{"formula": "solid Al2(tBu)4(N2H4)(N2H2)", "case": "molecular crystal, space group C2/c, 2 formula units per primitive cell", "xc": "rev-vdW-DF2", "remark": "this method missed its lab check on differences between like compounds; this functional's sublimation energies depend on the pseudopotentials", "static sublimation energy (no vibrations) [kJ/mol]": 200.5, "sublimation enthalpy at 298 K (estimated as the static energy minus 2RT) [kJ/mol]": 195.5, "energy to separate the crystal into unrelaxed molecules [kJ/mol]": 262.9, "energy change of a free molecule on relaxing from its shape in the crystal [kJ/mol]": -62.5}
{"formula": "solid Zn(C11H25NPSe)2 (C11H25NPSe has SMILES CC(C)N=P([Se-])(C(C)(C)C)C(C)(C)C)", "case": "molecular crystal, space group P21", "xc": "PBE0-D4//rev-vdW-DF2", "remark": "the same calculation in rev-vdW-DF2 missed its lab check on differences between like compounds", "static sublimation energy (no vibrations) [kJ/mol]": 129.3, "sublimation enthalpy at 298 K [kJ/mol]": 127.1, "D4 dispersion part of the static sublimation energy [kJ/mol]": 144.0}
{"formula": "sublimation 1/2 Al2(mmp)2Cl4(s) → AlC5Cl2H11O2(g)", "case": "molecular crystal, space group P21/c, 2 formula units per primitive cell, hypothetical packing copied from the Ga analogue", "xc": "r2SCAN-D4//rev-vdW-DF2", "remark": "the same calculation in rev-vdW-DF2 missed its lab check on differences between like compounds", "static sublimation energy (no vibrations) [kJ/mol]": 174.2, "sublimation enthalpy at 298 K (estimated as the static energy minus 2RT) [kJ/mol]": 169.3}
{"formula": "Al₂I₆ sublimation to AlI₃ vapor (per 1/2 mol of Al₂I₆)", "case": "molecular crystal, space group P21/c, 2 formula units per primitive cell", "xc": "rev-vdW-DF2", "remark": "this method missed its lab check on differences between like compounds; this functional's sublimation energies depend on the pseudopotentials", "static sublimation energy (no vibrations) [kJ/mol]": 114.8, "sublimation enthalpy at 298 K [kJ/mol]": 110.0}
{"formula": "sublimation 1/2 Mg2(iPr-amd)4(s) → MgC16H34N4(g)", "case": "molecular crystal, space group C2/c, 2 formula units per primitive cell", "xc": "r2SCAN+rVV10//rev-vdW-DF2", "remark": "the same calculation in rev-vdW-DF2 missed its lab check on differences between like compounds", "static sublimation energy (no vibrations) [kJ/mol]": 147.8, "sublimation enthalpy at 298 K (estimated as the static energy minus 2RT) [kJ/mol]": 142.8}
{"formula": "sublimation 1/2 Ga2(C7H17N2)2Cl2H2(s) → GaC7ClH18N2(g) (C7H17N2 has SMILES CN(C)CC(C)(C)C[NH-])", "case": "molecular crystal, space group P21/c, 2 formula units per primitive cell", "xc": "rev-vdW-DF2", "remark": "this method missed its lab check on differences between like compounds; this functional's sublimation energies depend on the pseudopotentials", "static sublimation energy (no vibrations) [kJ/mol]": 127.7, "sublimation enthalpy at 298 K (estimated as the static energy minus 2RT) [kJ/mol]": 122.7}
{"formula": "solid Ti(C8H13O3)2(OiPr)2 (C8H13O3 has SMILES CC([O-])=CC(=O)OC(C)(C)C)", "case": "molecular crystal, space group C2/c, 2 formula units per primitive cell, hypothetical packing copied from the Zr analogue, an ordered model of a disordered crystal", "xc": "r2SCAN-D4//rev-vdW-DF2", "remark": "the same calculation in rev-vdW-DF2 missed its lab check on differences between like compounds", "static sublimation energy (no vibrations) [kJ/mol]": 109.7, "sublimation enthalpy at 298 K (estimated as the static energy minus 2RT) [kJ/mol]": 104.7, "D4 dispersion part of the static sublimation energy [kJ/mol]": 88.3}
{"formula": "sublimation of solid AlCl₃ to gaseous AlCl₃", "case": "layered structure, space group C2/m, 2 formula units per primitive cell", "xc": "rev-vdW-DF2", "remark": "this method missed its lab check on differences between like compounds; this functional's sublimation energies depend on the pseudopotentials", "static sublimation energy (no vibrations) [kJ/mol]": 129.3, "sublimation enthalpy at 298 K [kJ/mol]": 125.0}
{"formula": "solid Ga(C7H9O2)3 (C7H9O2 has SMILES CC(=O)C1=C([O-])CCC1)", "case": "molecular crystal, space group P21/c, 4 formula units per primitive cell, hypothetical packing copied from the Al analogue", "xc": "PBE0-D4//rev-vdW-DF2", "remark": "the same calculation in rev-vdW-DF2 missed its lab check on differences between like compounds", "static sublimation energy (no vibrations) [kJ/mol]": 168.9, "sublimation enthalpy at 298 K (estimated as the static energy minus 2RT) [kJ/mol]": 164.0, "D4 dispersion part of the static sublimation energy [kJ/mol]": 180.2}
{"formula": "solid-to-gas transition 2 ZnCl₂ → Zn₂Cl₄", "case": "framework structure, space group Pna21, 4 formula units per primitive cell", "xc": "r2SCAN-D4//rev-vdW-DF2", "remark": "the same calculation in rev-vdW-DF2 missed its lab check on differences between like compounds", "static sublimation energy (no vibrations) [kJ/mol]": 204.1, "sublimation enthalpy at 298 K [kJ/mol]": 199.2}
{"formula": "solid Sn(C5H8NS2)(Me)2Cl (C5H8NS2 has SMILES S=C([S-])N1CCCC1)", "case": "molecular crystal, space group P-1, 2 formula units per primitive cell", "xc": "r2SCAN+rVV10//rev-vdW-DF2", "remark": "the same calculation in rev-vdW-DF2 missed its lab check on differences between like compounds", "static sublimation energy (no vibrations) [kJ/mol]": 128.9, "sublimation enthalpy at 298 K [kJ/mol]": 123.9}
{"formula": "sublimation Zn2(C5H15N2Si)2(Et)2(s) → Zn2(C5H15N2Si)2(Et)2(g) (C5H15N2Si has SMILES CN(C)[N-][Si](C)(C)C)", "case": "molecular crystal, space group P-1, 1 formula unit per primitive cell, an ordered model of a disordered crystal", "xc": "r2SCAN+rVV10//rev-vdW-DF2", "remark": "the same calculation in rev-vdW-DF2 missed its lab check on differences between like compounds", "static sublimation energy (no vibrations) [kJ/mol]": 131.8, "sublimation enthalpy at 298 K (estimated as the static energy minus 2RT) [kJ/mol]": 126.8}
{"formula": "the sublimation 1/2 Ga2(dmap)2(Me)4(s) → GaC7H18NO(g)", "case": "molecular crystal, space group P21/c, 4 formula units per primitive cell, hypothetical packing copied from the In analogue, an ordered model of a disordered crystal", "xc": "r2SCAN-D4//rev-vdW-DF2", "remark": "the same calculation in rev-vdW-DF2 missed its lab check on differences between like compounds", "static sublimation energy (no vibrations) [kJ/mol]": 103.8, "sublimation enthalpy at 298 K (estimated as the static energy minus 2RT) [kJ/mol]": 98.8}
{"formula": "solid Al(C4H14BN2)2H (C4H14BN2 has SMILES CN(C)[BH2-]N(C)C)", "case": "molecular crystal, space group Pnn2, 2 formula units per primitive cell, an ordered model of a disordered crystal", "xc": "rev-vdW-DF2", "remark": "this method missed its lab check on differences between like compounds; this functional's sublimation energies depend on the pseudopotentials", "static sublimation energy (no vibrations) [kJ/mol]": 110.1, "sublimation enthalpy at 298 K [kJ/mol]": 106.6, "energy to separate the crystal into unrelaxed molecules [kJ/mol]": 112.1, "energy change of a free molecule on relaxing from its shape in the crystal [kJ/mol]": -2.0}
{"formula": "sublimation 1/2 Ti2(C4H11N)4(NtBu)2Cl4(s) → TiC12Cl2H31N3(g) (C4H11N has SMILES CC(C)(C)N)", "case": "molecular crystal, space group P21/c, 2 formula units per primitive cell", "xc": "r2SCAN-D4//rev-vdW-DF2", "remark": "the same calculation in rev-vdW-DF2 missed its lab check on differences between like compounds", "static sublimation energy (no vibrations) [kJ/mol]": 163.8, "sublimation enthalpy at 298 K (estimated as the static energy minus 2RT) [kJ/mol]": 158.8}
{"formula": "solid Ni(hfac)2(thf)2", "case": "molecular crystal, space group P42/mnm, 2 formula units per primitive cell", "xc": "r2SCAN-D4//rev-vdW-DF2", "remark": "the same calculation in rev-vdW-DF2 missed its lab check on differences between like compounds", "static sublimation energy (no vibrations) [kJ/mol]": 108.1, "sublimation enthalpy at 298 K (estimated as the static energy minus 2RT) [kJ/mol]": 103.2, "D4 dispersion part of the static sublimation energy [kJ/mol]": 80.1}
{"formula": "solid Hf(C5H5)2(CH3Se)2 (CH3Se has SMILES C[Se-])", "case": "molecular crystal, space group P41212, 4 formula units per primitive cell", "xc": "r2SCAN+rVV10//rev-vdW-DF2", "remark": "the same calculation in rev-vdW-DF2 missed its lab check on differences between like compounds", "static sublimation energy (no vibrations) [kJ/mol]": 128.7, "sublimation enthalpy at 298 K [kJ/mol]": 124.3}
{"formula": "solid Ni(C12H28NP2SeTe)2 (C12H28NP2SeTe has SMILES CC(C)P(=[Se])(N=P([Te-])(C(C)C)C(C)C)C(C)C)", "case": "molecular crystal, space group P-1, 1 formula unit per primitive cell", "xc": "PBE0-D4//rev-vdW-DF2", "remark": "the same calculation in rev-vdW-DF2 missed its lab check on differences between like compounds", "static sublimation energy (no vibrations) [kJ/mol]": 193.5, "sublimation enthalpy at 298 K [kJ/mol]": 191.7, "D4 dispersion part of the static sublimation energy [kJ/mol]": 220.7}
{"formula": "Rh₄F₂₀ sublimation to RhF₅ vapor (per 1/4 mol of Rh₄F₂₀)", "case": "molecular crystal, space group P21/c, 2 formula units per primitive cell", "xc": "r2SCAN-D4//rev-vdW-DF2", "remark": "the same calculation in rev-vdW-DF2 missed its lab check on differences between like compounds; a free molecule has an imaginary mode; a free molecule's electronic state is unsure", "static sublimation energy (no vibrations) [kJ/mol]": 169.3, "sublimation enthalpy at 298 K [kJ/mol]": 163.1}
{"formula": "solid Al(iPr-amd)2Cl", "case": "molecular crystal, space group C2/c, 2 formula units per primitive cell, hypothetical packing copied from the Ga analogue", "xc": "r2SCAN-D4//rev-vdW-DF2", "remark": "the same calculation in rev-vdW-DF2 missed its lab check on differences between like compounds", "static sublimation energy (no vibrations) [kJ/mol]": 125.8, "sublimation enthalpy at 298 K (estimated as the static energy minus 2RT) [kJ/mol]": 120.8, "D4 dispersion part of the static sublimation energy [kJ/mol]": 80.6}
{"formula": "solid C8H5F15Si (SMILES CC[Si](C(F)(F)C(F)(F)F)(C(F)(F)C(F)(F)F)C(F)(F)C(F)(F)F)", "case": "molecular crystal, space group P212121, 4 formula units per primitive cell", "xc": "r2SCAN-D4//rev-vdW-DF2", "remark": "the same calculation in rev-vdW-DF2 missed its lab check on differences between like compounds", "static sublimation energy (no vibrations) [kJ/mol]": 70.8, "sublimation enthalpy at 298 K (estimated as the static energy minus 2RT) [kJ/mol]": 65.8, "D4 dispersion part of the static sublimation energy [kJ/mol]": 45.3}
{"formula": "solid Ta(NEt2)5", "case": "molecular crystal, space group P1, 3 formula units per primitive cell, hypothetical packing copied from the Nb analogue", "xc": "rev-vdW-DF2", "remark": "this method missed its lab check on differences between like compounds; this functional's sublimation energies depend on the pseudopotentials", "static sublimation energy (no vibrations) [kJ/mol]": 139.9, "sublimation enthalpy at 298 K (estimated as the static energy minus 2RT) [kJ/mol]": 134.9, "energy to separate the crystal into unrelaxed molecules [kJ/mol]": 145.3, "energy change of a free molecule on relaxing from its shape in the crystal [kJ/mol]": -5.4}
{"formula": "sublimation 1/2 In2(C2H7N2)2(Me)4(s) → InC4H13N2(g) (C2H7N2 has SMILES CN(C)[NH-])", "case": "molecular crystal, space group P-1, 1 formula unit per primitive cell, hypothetical packing copied from the Ga analogue", "xc": "r2SCAN+rVV10//rev-vdW-DF2", "remark": "the same calculation in rev-vdW-DF2 missed its lab check on differences between like compounds; the real compound may be bridged, and far less volatile", "static sublimation energy (no vibrations) [kJ/mol]": 161.5, "sublimation enthalpy at 298 K [kJ/mol]": 153.7}
{"formula": "solid Co2Sn2(Me)6(C2)(CO)6 (C2 has SMILES [C-]#[C-])", "case": "molecular crystal, space group P-1, 2 formula units per primitive cell", "xc": "PBE0-D4//rev-vdW-DF2", "remark": "the same calculation in rev-vdW-DF2 missed its lab check on differences between like compounds", "static sublimation energy (no vibrations) [kJ/mol]": 114.9, "sublimation enthalpy at 298 K (estimated as the static energy minus 2RT) [kJ/mol]": 110.0, "D4 dispersion part of the static sublimation energy [kJ/mol]": 132.5}